Ba3ZrCr2O9 in P-3m1, neutral Ba vacancy (site 1 of 2), 30-atom cell / DFT (r2SCAN) / density of states within about 0.4 eV of the Fermi level 0.375 states/eV per atom / spin polarisation near the Fermi level 99.51 % / net spin moment of the cell 6 μB / largest spin moment on one atom 1.626 μB
In3Cu3Ni4 in P-3m1 / DFT (r2SCAN) / density of states within about 0.4 eV of the Fermi level 0.548 states/eV per atom
Rh3Ir3Mo2 in P-6m2, platinum on the iridium site, 1 out of 9 / DFT (PBEsol) / density of states within about 0.4 eV of the Fermi level 0.756 states/eV per atom
Co3IrZr2 in R-3m, copper on the iridium site, 1 out of 4 / rev-vdW-DF2 / density of states within about 0.4 eV of the Fermi level 1.290 states/eV per atom / spin polarisation near the Fermi level -25.26 % / net spin moment of the cell 8.292 μB / largest spin moment on one atom 0.833 μB
In5Hf6Sb in Cmmm / DFT-LDA / density of states within about 0.4 eV of the Fermi level 0.631 states/eV per atom
NaCl-type manganese mononitride, tungsten on the manganese site, 1 out of 16 / DFT (PBEsol) (remark: not the ground state) / density of states within about 0.4 eV of the Fermi level 0.636 states/eV per atom / spin polarisation near the Fermi level -18.66 % / net spin moment of the cell 39.05 μB / largest spin moment on one atom 2.437 μB
AuCu3 in P63/mmc, neutral Au vacancy, 24-atom cell / DFT-LDA / density of states within about 0.4 eV of the Fermi level 0.322 states/eV per atom
PdRa2O3 in Immm, neutral oxygen-site vacancy (next to 1 Pd), 30 atoms per supercell / DFT (PBEsol) / density of states within about 0.4 eV of the Fermi level 0.249 states/eV per atom
Ba4Ga2O in P21/m / DFT-LDA / density of states within about 0.4 eV of the Fermi level 0.736 states/eV per atom
MgMoRh2 in P4/mmm / DFT (r2SCAN) / density of states within about 0.4 eV of the Fermi level 0.628 states/eV per atom
SrPt4Ge12 in Im-3, Au substituting for Pt, 25% Au / optB88-vdW (remark: doubtful: the average over energy may be far from the value at the Fermi level itself, and can even change the other way) / density of states within about 0.4 eV of the Fermi level 0.478 states/eV per atom
AgAuZr2 in I4/mmm / DFT (r2SCAN) / density of states within about 0.4 eV of the Fermi level 0.933 states/eV per atom
AlFe2B2 in P4/mbm, lead on the aluminum site, 1 out of 6 / mBEEF / density of states within about 0.4 eV of the Fermi level 0.231 states/eV per atom / spin polarisation near the Fermi level -10.30 % / net spin moment of the cell 18.26 μB / largest spin moment on one atom 1.628 μB
LaRhNiAl2 in Cmme / BLYP / density of states within about 0.4 eV of the Fermi level 0.656 states/eV per atom
ordered W0.75Mo0.25 in Fm-3m, rhenium on the tungsten site (next to 8 W), 1 out of 24 / DFT (PBEsol) (remark: doubtful) / density of states within about 0.4 eV of the Fermi level 0.582 states/eV per atom
Nb3Te4 in P6_3/m, indium on the niobium site, 1 out of 18 / hybrid DFT (HSE06) / density of states within about 0.4 eV of the Fermi level 0.240 states/eV per atom